Relaxed structures from a DFT study of Al on Si's site at the perfect screw dislocation in Si (Fd-3m)

They can include metastable forms and reference structures, such as a clean host or a free molecule. Learned potentials proposed many of the starting structures, and made any amorphous part.

The defect in the dipole's cell (AlSi575, charge -1), relaxed in r2SCAN:
576
Lattice="20.3435 -18.8596 1.9249 19.8426 18.8596 -1.9245 0 0 15.3992" pbc="T T T"
Si 28.891 9.812 -0.955
Si 13.285 8.963 -0.689
Si 26.656 9.072 -0.733
Si 13.281 6.608 -0.625
Si 15.504 9.774 -0.551
Si 24.411 13.01 -0.574
Si 17.763 5.876 -0.46
Si 24.44 5.924 -0.531
Si 19.982 6.683 -0.45
Si 19.973 9.039 -0.492
Si 22.195 9.845 -0.534
Si 15.502 12.132 -0.519
Si 22.188 12.203 -0.483
Si 17.721 12.934 -0.442
Si 17.791 3.522 -0.321
Si 17.698 15.289 -0.312
Si 19.91 16.105 -0.289
Si 13.57 -0.454 0.047
Si 15.734 0.362 -0.031
Si 39.069 0.386 0.016
Si 19.856 18.457 -0.039
Si 5.596 0.441 0.081
Si 24.65 -3.502 0.392
Si 13.504 -2.813 0.358
Si 28.79 0.529 0.358
Si 5.486 2.786 0.358
Si 34.525 3.47 0.394
Si 26.871 -2.693 0.53
Si 32.309 2.646 0.521
Si 11.319 -3.703 0.643
Si 7.718 3.509 0.607
Si 11.306 -6.022 0.718
Si 7.711 5.884 0.702
Si 29.148 -6.666 0.835
Si 30.016 6.667 0.846
Si 30.021 9.026 0.921
Si 9.055 -6.688 1.044
Si 9.926 6.653 1.049
Si 9.927 9.017 0.969
Si 31.366 -5.907 1.189
Si 27.753 3.685 1.247
Si 27.762 6.004 1.173
Si 12.164 9.757 1.194
Si 25.545 9.851 1.239
Si 31.355 -3.536 1.276
Si 12.204 2.677 1.349
Si 14.411 5.841 1.345
Si 25.544 12.215 1.301
Si 6.763 -2.665 1.379
Si 16.632 6.645 1.439
Si 23.324 6.707 1.404
Si 16.626 9.002 1.39
Si 23.318 9.065 1.373
Si 18.847 9.806 1.433
Si 14.381 12.912 1.397
Si 4.544 -3.486 1.501
Si 33.584 -2.802 1.535
Si 25.568 2.793 1.53
Si 14.426 3.484 1.491
Si 21.104 5.903 1.482
Si 18.838 12.162 1.476
Si 21.056 12.968 1.466
Si 10.285 -0.551 1.601
Si 18.915 2.736 1.637
Si 21.127 3.547 1.614
Si 21.027 15.322 1.606
Si 33.487 -0.455 1.828
Si 25.5 0.433 1.838
Si 23.334 -0.38 1.916
Si 2.201 0.417 1.91
Si 12.404 0.353 1.881
Si 18.986 0.385 1.9
Si 35.709 0.357 1.922
Si 16.78 -0.432 1.952
Si 6.677 -0.34 2.027
Si 19.159 -16.121 2.182
Si 21.369 -15.305 2.203
Si 21.28 -3.539 2.206
Si 16.831 -2.785 2.184
Si 21.349 -12.95 2.333
Si 19.09 -6.7 2.337
Si 21.308 -5.893 2.347
Si 14.619 -3.59 2.289
Si 23.491 -2.723 2.251
Si 35.657 2.703 2.269
Si 4.362 3.575 2.284
Si 16.882 -12.22 2.374
Si 23.568 -12.146 2.408
Si 16.876 -9.862 2.424
Si 23.568 -9.788 2.439
Si 19.098 -9.057 2.38
Si 14.631 -5.945 2.419
Si 14.66 -13.026 2.466
Si 25.793 -6.625 2.511
Si 10.154 -2.774 2.51
Si 12.413 -9.091 2.623
Si 25.787 -8.981 2.576
Si 12.416 -6.743 2.63
Si 28.042 -3.489 2.578
Si 31.153 3.482 2.563
Si 28.031 -5.859 2.699
Si 8.814 2.867 2.654
Si 31.15 5.846 2.699
Si 28.786 0.573 2.848
Si 8.711 0.561 2.93
Si 28.893 9.828 2.901
Si 7.934 -5.868 3.035
Si 11.06 5.848 3.042
Si 32.51 -6.753 3.111
Si 28.901 2.88 3.099
Si 26.66 9.078 3.144
Si 7.946 -3.498 3.154
Si 30.252 -2.768 3.22
Si 11.062 3.482 3.182
Si 13.287 6.629 3.229
Si 26.659 6.723 3.155
Si 13.281 8.988 3.165
Si 24.438 5.932 3.328
Si 15.505 9.78 3.3
Si 22.192 9.838 3.313
Si 15.498 12.137 3.333
Si 24.408 13.001 3.264
Si 17.757 5.869 3.387
Si 19.977 6.677 3.396
Si 19.97 9.034 3.356
Si 22.186 12.196 3.364
Si 17.717 12.94 3.409
Si 34.711 -3.591 3.452
Si 3.394 -2.717 3.483
Si 15.564 2.697 3.474
Si 17.78 3.512 3.524
Si 24.454 3.577 3.453
Si 17.693 15.296 3.544
Si 36.924 -2.786 3.556
Si 22.243 2.768 3.561
Si 19.905 16.107 3.566
Si 26.754 -0.338 3.723
Si 3.246 -0.377 3.822
Si 36.879 -0.432 3.794
Si 15.604 0.355 3.827
Si 22.283 0.417 3.826
Si 39.085 0.383 3.841
Si 19.839 18.458 3.832
Si 13.38 -0.46 3.929
Si 20.096 -0.403 3.854
Si 5.41 0.436 3.899
Si 32.498 0.354 3.869
Si 22.495 -16.093 4.101
Si 18.031 -15.346 4.141
Si 17.951 -3.57 4.124
Si 20.161 -2.755 4.101
Si 24.637 -3.485 4.24
Si 13.49 -2.804 4.207
Si 30.377 -0.548 4.151
Si 5.474 2.795 4.209
Si 18.008 -12.989 4.278
Si 24.689 -12.931 4.335
Si 20.228 -12.18 4.267
Si 20.222 -9.823 4.308
Si 22.444 -9.017 4.349
Si 15.755 -6.728 4.331
Si 22.439 -6.658 4.297
Si 17.973 -5.925 4.255
Si 34.518 3.484 4.255
Si 13.538 -12.244 4.437
Si 15.757 -9.085 4.364
Si 24.662 -5.849 4.392
Si 26.857 -2.666 4.359
Si 32.295 2.68 4.397
Si 26.911 -12.149 4.505
Si 13.538 -9.89 4.502
Si 26.912 -9.794 4.518
Si 11.258 -3.527 4.457
Si 7.659 3.685 4.494
Si 11.266 -5.901 4.555
Si 7.671 6.003 4.568
Si 29.148 -6.684 4.69
Si 30.018 6.653 4.691
Si 29.142 -9.043 4.764
Si 9.931 9.023 4.82
Si 30.019 9.016 4.766
Si 9.05 -6.668 4.902
Si 9.924 6.665 4.894
Si 31.401 -6.02 5.018
Si 27.796 5.899 5.035
Si 31.407 -3.698 5.091
Si 27.803 3.531 5.132
Si 12.163 9.767 5.063
Si 25.528 9.879 5.086
Si 6.772 -2.696 5.199
Si 12.214 2.648 5.227
Si 14.41 5.831 5.195
Si 16.627 9 5.24
Si 23.312 9.068 5.225
Si 25.529 12.231 5.154
Si 4.55 -3.502 5.338
Si 14.434 3.468 5.346
Si 21.096 5.908 5.331
Si 16.632 6.64 5.29
Si 23.314 6.711 5.256
Si 18.849 9.805 5.282
Si 18.842 12.163 5.324
Si 14.381 12.914 5.254
Si 21.063 12.971 5.314
Si 33.595 -2.812 5.383
Si 25.576 2.787 5.38
Si 8.692 0.532 5.452
Si 18.906 2.737 5.483
Si 21.117 3.553 5.461
Si 21.039 15.328 5.453
Si 33.656 -0.453 5.706
Si 6.574 -0.372 5.733
Si 18.963 0.384 5.727
Si 25.666 0.439 5.658
Si 16.775 -0.435 5.755
Si 23.446 -0.373 5.756
Si 2.201 0.415 5.806
Si 35.826 0.358 5.776
Si 12.302 0.323 5.876
Si 19.166 -16.126 6.028
Si 21.377 -15.315 6.049
Si 16.825 -2.786 6.025
Si 14.615 -3.595 6.134
Si 21.287 -3.531 6.06
Si 23.501 -2.716 6.11
Si 35.672 2.699 6.112
Si 4.358 3.573 6.14
Si 21.354 -12.959 6.181
Si 16.882 -12.214 6.227
Si 19.098 -9.052 6.233
Si 19.092 -6.695 6.19
Si 21.311 -5.887 6.199
Si 14.66 -13.017 6.326
Si 23.573 -12.155 6.257
Si 16.877 -9.856 6.276
Si 23.566 -9.799 6.288
Si 14.631 -5.949 6.26
Si 12.407 -9.09 6.445
Si 25.793 -9.016 6.42
Si 12.408 -6.733 6.432
Si 25.787 -6.653 6.355
Si 28.008 -3.503 6.402
Si 8.823 2.754 6.361
Si 31.12 3.479 6.441
Si 28.012 -5.87 6.543
Si 10.164 -2.883 6.504
Si 31.133 5.848 6.556
Si 30.351 -0.578 6.671
Si 28.89 9.816 6.745
Si 10.268 -0.577 6.781
Si 7.918 -5.862 6.894
Si 30.256 -2.89 6.936
Si 11.043 5.846 6.886
Si 32.507 -6.742 6.998
Si 7.916 -3.497 7.033
Si 11.03 3.478 7.004
Si 26.646 6.742 6.956
Si 13.284 8.966 7.012
Si 26.652 9.086 6.965
Si 28.901 2.772 7.069
Si 13.28 6.61 7.075
Si 15.504 9.774 7.149
Si 24.411 13.01 7.127
Si 17.764 5.877 7.24
Si 24.437 5.929 7.169
Si 19.973 9.04 7.209
Si 22.195 9.845 7.167
Si 15.501 12.132 7.183
Si 22.188 12.204 7.218
Si 34.704 -3.59 7.311
Si 3.414 -2.72 7.326
Si 15.582 2.705 7.333
Si 24.45 3.573 7.3
Si 19.982 6.683 7.251
Si 17.72 12.934 7.258
Si 36.917 -2.785 7.414
Si 22.237 2.769 7.401
Si 17.792 3.522 7.38
Si 17.698 15.29 7.39
Si 19.91 16.105 7.411
Si 32.39 0.315 7.584
Si 22.275 0.415 7.63
Si 13.57 -0.453 7.748
Si 3.373 -0.376 7.681
Si 20.073 -0.403 7.681
Si 26.644 -0.381 7.69
Si 36.882 -0.434 7.684
Si 15.735 0.363 7.671
Si 39.068 0.385 7.708
Si 19.851 18.457 7.658
Si 5.597 0.441 7.781
Si 20.154 -2.753 7.948
Si 22.49 -16.092 7.962
Si 18.039 -15.341 7.986
Si 17.943 -3.565 7.971
Si 28.75 0.551 7.96
Si 18.012 -12.987 8.125
Si 20.23 -12.181 8.113
Si 22.436 -6.665 8.146
Si 17.966 -5.922 8.105
Si 24.64 -3.507 8.09
Si 13.504 -2.812 8.058
Si 5.487 2.786 8.058
Si 34.52 3.466 8.094
Si 24.69 -12.931 8.194
Si 20.222 -9.826 8.155
Si 15.751 -9.083 8.216
Si 22.443 -9.022 8.197
Si 15.746 -6.726 8.183
Si 24.657 -5.866 8.239
Si 26.859 -2.706 8.234
Si 32.299 2.644 8.221
Si 13.524 -12.232 8.29
Si 13.523 -9.867 8.35
Si 11.319 -3.702 8.343
Si 7.719 3.509 8.307
Si 26.905 -12.131 8.403
Si 26.908 -9.781 8.395
Si 11.307 -6.02 8.418
Si 7.711 5.884 8.402
Si 29.145 -6.676 8.535
Si 30.015 6.67 8.549
Si 29.145 -9.038 8.615
Si 30.022 9.029 8.621
Si 9.055 -6.685 8.744
Si 9.926 6.654 8.749
Si 9.926 9.018 8.67
Si 31.368 -5.92 8.87
Si 27.746 3.708 8.94
Si 27.757 6.021 8.863
Si 12.162 9.764 8.893
Si 25.546 9.852 8.943
Si 31.351 -3.561 8.972
Si 12.204 2.678 9.05
Si 14.41 5.844 9.047
Si 25.544 12.215 9.003
Si 6.763 -2.665 9.079
Si 16.632 6.646 9.14
Si 23.325 6.708 9.107
Si 16.625 9.003 9.091
Si 23.318 9.065 9.075
Si 18.846 9.807 9.133
Si 14.377 12.916 9.095
Si 4.544 -3.486 9.202
Si 33.574 -2.801 9.236
Si 25.569 2.792 9.225
Si 14.426 3.486 9.192
Si 21.105 5.904 9.183
Si 18.837 12.163 9.177
Si 21.055 12.968 9.167
Si 10.286 -0.55 9.302
Si 18.917 2.736 9.338
Si 21.128 3.547 9.316
Si 21.027 15.323 9.307
Si 33.486 -0.452 9.529
Si 25.491 0.429 9.531
Si 23.327 -0.381 9.608
Si 2.197 0.416 9.608
Si 12.405 0.354 9.582
Si 18.988 0.385 9.604
Si 35.707 0.355 9.606
Si 16.782 -0.432 9.654
Si 6.677 -0.339 9.728
Si 19.158 -16.123 9.882
Si 21.368 -15.308 9.902
Si 21.281 -3.539 9.906
Si 16.832 -2.785 9.885
Si 21.346 -12.954 10.032
Si 19.089 -6.701 10.037
Si 21.307 -5.894 10.047
Si 14.62 -3.589 9.989
Si 23.491 -2.723 9.953
Si 35.653 2.701 9.969
Si 4.361 3.575 9.984
Si 16.88 -12.222 10.073
Si 23.564 -12.153 10.107
Si 16.875 -9.864 10.123
Si 23.561 -9.797 10.139
Si 19.097 -9.058 10.08
Si 14.632 -5.944 10.119
Si 14.656 -13.029 10.166
Si 25.781 -6.645 10.209
Si 10.154 -2.774 10.211
Si 12.414 -9.09 10.323
Si 25.778 -8.995 10.276
Si 12.417 -6.742 10.329
Si 28.03 -3.531 10.266
Si 31.15 3.476 10.265
Si 28.01 -5.884 10.394
Si 28.782 0.587 10.429
Si 8.813 2.868 10.354
Si 31.153 5.841 10.396
Si 8.711 0.562 10.631
Si 28.893 9.826 10.602
Si 7.935 -5.867 10.736
Si 11.059 5.85 10.743
Si 32.505 -6.745 10.812
Si 28.893 2.872 10.767
Si 26.662 9.072 10.847
Si 7.946 -3.498 10.855
Si 30.224 -2.805 10.868
Si 11.061 3.484 10.882
Si 13.284 6.635 10.93
Si 26.665 6.715 10.859
Si 13.277 8.997 10.867
Si 24.441 5.929 11.028
Si 15.504 9.783 11
Si 22.192 9.838 11.014
Si 15.495 12.14 11.032
Si 24.408 13 10.966
Si 17.757 5.869 11.088
Si 19.977 6.677 11.097
Si 19.97 9.034 11.056
Si 22.186 12.196 11.064
Si 17.714 12.942 11.109
Si 34.705 -3.587 11.153
Si 3.393 -2.718 11.184
Si 15.565 2.697 11.174
Si 17.781 3.512 11.225
Si 24.46 3.574 11.152
Si 17.69 15.299 11.243
Si 36.919 -2.784 11.255
Si 22.249 2.766 11.261
Si 19.902 16.108 11.266
Si 26.774 -0.326 11.389
Si 3.242 -0.377 11.522
Si 36.871 -0.43 11.491
Si 15.606 0.355 11.528
Si 22.295 0.415 11.529
Si 39.078 0.383 11.538
Si 19.832 18.459 11.532
Si 13.38 -0.46 11.63
Si 20.105 -0.402 11.558
Si 5.407 0.436 11.599
Si 32.539 0.377 11.568
Si 22.494 -16.094 11.801
Si 18.028 -15.347 11.839
Si 17.954 -3.569 11.824
Si 20.165 -2.754 11.802
Si 24.651 -3.48 11.937
Si 13.49 -2.804 11.907
Al 30.352 -0.541 11.864
Si 5.473 2.795 11.91
Si 18.008 -12.989 11.977
Si 24.688 -12.931 12.035
Si 20.227 -12.18 11.966
Si 20.222 -9.822 12.007
Si 22.444 -9.016 12.049
Si 15.756 -6.727 12.031
Si 22.442 -6.656 11.997
Si 17.974 -5.924 11.955
Si 26.874 -2.656 12.044
Si 34.524 3.503 11.956
Si 13.539 -12.243 12.138
Si 15.758 -9.083 12.064
Si 24.665 -5.846 12.09
Si 32.317 2.685 12.091
Si 26.911 -12.15 12.206
Si 13.54 -9.89 12.201
Si 26.912 -9.795 12.218
Si 11.259 -3.528 12.157
Si 7.658 3.685 12.194
Si 11.266 -5.902 12.255
Si 7.671 6.004 12.268
Si 29.148 -6.682 12.388
Si 30.022 6.645 12.389
Si 29.141 -9.039 12.465
Si 9.93 9.027 12.521
Si 30.02 9.009 12.465
Si 9.051 -6.67 12.602
Si 9.923 6.669 12.594
Si 31.4 -6.008 12.724
Si 27.807 5.873 12.735
Si 31.387 -3.687 12.771
Si 27.82 3.496 12.832
Si 12.161 9.776 12.77
Si 25.531 9.873 12.789
Si 6.772 -2.697 12.899
Si 12.214 2.648 12.926
Si 14.409 5.831 12.893
Si 16.626 9.001 12.938
Si 23.313 9.065 12.925
Si 25.53 12.226 12.855
Si 4.55 -3.503 13.039
Si 14.434 3.469 13.045
Si 21.098 5.906 13.031
Si 16.632 6.641 12.99
Si 23.317 6.708 12.956
Si 18.848 9.806 12.981
Si 18.841 12.164 13.022
Si 14.38 12.919 12.954
Si 21.062 12.972 13.013
Si 33.579 -2.801 13.075
Si 25.585 2.783 13.079
Si 8.691 0.531 13.152
Si 18.909 2.736 13.183
Si 21.12 3.551 13.161
Si 21.038 15.329 13.151
Si 25.702 0.438 13.348
Si 6.572 -0.372 13.432
Si 33.666 -0.441 13.404
Si 18.968 0.384 13.428
Si 16.779 -0.436 13.456
Si 23.474 -0.372 13.457
Si 2.196 0.415 13.506
Si 35.832 0.356 13.486
Si 12.3 0.323 13.576
Si 19.163 -16.125 13.726
Si 21.375 -15.314 13.748
Si 16.826 -2.786 13.724
Si 14.615 -3.596 13.833
Si 21.295 -3.528 13.76
Si 23.512 -2.715 13.808
Si 35.674 2.7 13.809
Si 4.358 3.575 13.84
Si 21.354 -12.958 13.88
Si 16.889 -12.204 13.926
Si 19.103 -9.046 13.933
Si 19.097 -6.691 13.89
Si 21.316 -5.884 13.899
Si 14.671 -13.005 14.027
Si 23.573 -12.153 13.957
Si 16.883 -9.85 13.975
Si 23.568 -9.796 13.988
Si 14.631 -5.95 13.96
Si 12.407 -9.092 14.145
Si 25.795 -9.011 14.119
Si 12.408 -6.735 14.131
Si 25.793 -6.647 14.054
Si 28.024 -3.488 14.097
Si 8.822 2.754 14.06
Si 31.129 3.469 14.136
Si 28.018 -5.856 14.24
Si 10.164 -2.884 14.203
Si 31.137 5.84 14.256
Si 30.356 -0.545 14.432
Si 10.267 -0.578 14.48
Si 7.918 -5.863 14.594
Si 30.269 -2.861 14.641
Si 11.043 5.845 14.585
Si 32.503 -6.73 14.705
Si 7.916 -3.498 14.733
Si 11.03 3.478 14.704
Si 26.655 6.723 14.657
Si 28.919 2.74 14.789
Si 34.699 -3.585 14.998
Si 3.413 -2.719 15.025
Si 15.582 2.704 15.031
Si 24.454 3.569 14.997
Si 36.913 -2.782 15.114
Si 22.24 2.766 15.101
Si 32.4 0.318 15.296
Si 22.29 0.412 15.329
Si 3.372 -0.375 15.38
Si 20.083 -0.403 15.382
Si 26.677 -0.367 15.408
Si 36.884 -0.432 15.392
Si 20.156 -2.753 15.646
Si 22.489 -16.091 15.662
Si 18.04 -15.339 15.686
Si 17.945 -3.565 15.671
Si 18.015 -12.985 15.824
Si 20.233 -12.178 15.813
Si 22.441 -6.661 15.846
Si 17.966 -5.921 15.804
Si 24.691 -12.929 15.894
Si 20.225 -9.823 15.855
Si 15.752 -9.082 15.915
Si 22.446 -9.018 15.897
Si 15.747 -6.725 15.883
Si 24.663 -5.86 15.938
Si 13.525 -12.232 15.99
Si 13.524 -9.868 16.05
Si 26.906 -12.127 16.103
Si 26.91 -9.776 16.095
Si 29.146 -9.031 16.316
